Compound; Symmetry; Case; Functional; Remark; ΔE_sub [eV]
rhombohedral BiFeO3; R3c; Ga substituting for Fe, 1 in 8; HSE; doubtful: it includes the strain energy of another functional's geometry; -0.29
baddeleyite titanium dioxide; -; Mg substitutional on Ti, 1-in-8 replacement; GGA-PBEsol; doubtful; 6.00
monoclinic KIBr6; C2/m; Ba substitutional on K, 1-in-4 replacement; r²SCAN; doubtful: it includes the strain energy of another functional's geometry; -2.48
trigonal Al3PSb2; P3m1; Ge substitutional on P (site 2 of 2), 1-in-8 replacement; PET-OMat-S (machine-learned potential); -; 1.15
Ca2Sb2O7; Fd-3m; Bi substituting for Sb, 1 in 8; HSE; doubtful: it includes the strain energy of another functional's geometry; 2.92
Yb3Cu4Si4; C2/m; Bi substituting for Si (6-fold site), 1 in 12; N12; -; 0.31
tetragonal TaWMo3 intermetallic; I4mm; Nb substitutional on W, 1-in-5 replacement; r²SCAN; -; -0.30
triclinic In2ZnSSe3; P1; I substitutional on Se (site 2 of 3), 1-in-15 replacement; HSE; doubtful: it includes the strain energy of another functional's geometry; 1.68
Cs4CdZnPb2; C2/m; Au substituting for Cd, 1 in 4; rev-vdW-DF2; doubtful: it includes the strain energy of another functional's geometry; 0.04
rhombohedral Mo2CoNiSi2 (molybdenum cobalt nickel silicide); R3m; Zn substitutional on Si (4-fold site), 1-in-8 replacement; vdW-DF2; doubtful: it includes the strain energy of another functional's geometry; 0.13
Cu3Au-type Pt3Cr; -; Hf substitutional on Cr, 1-in-8 replacement; r²SCAN-L; doubtful: it includes the strain energy of another functional's geometry; -3.20
CrIr2Rh; Ama2; Pd substituting for Rh, 1 in 8; TM; doubtful: it includes the strain energy of another functional's geometry; 0.60
rhombohedral TiLi2TeO6; R3; Pb substitutional on Li (3-fold site), 1-in-8 replacement; GGA-PBEsol; -; 4.03
Ge2N2O; Cm; Ti substituting for Ge, 1 in 12; HSE; -; -3.18
kesterite-type copper zinc germanium sulfide; -; In substitutional on Zn, 1-in-4 replacement; PET-OMAD-S (machine-learned potential); -; 1.03
AgF3; Im-3; Cl substituting for F, 1 in 24; GGA-PBEsol; -; 1.13